Calculated properties

When an isolated Co adatom on graphene is calculated with r2SCAN+rVV10 (remark: functionals disagree on its spin), the nearest-neighbor C distance at the saddle point of the minimum-barrier hop is 2.10 Å, the perpendicular height at the transition state for the most favourable hop, referenced to the clean surface's highest atom is 2.01 Å, the Bader charge at the transition state of the lowest-barrier hop is 0.24 e and the absolute Hirshfeld spin moment of the adatom at the saddle point of the easiest hop is 2.87 Bohr magnetons.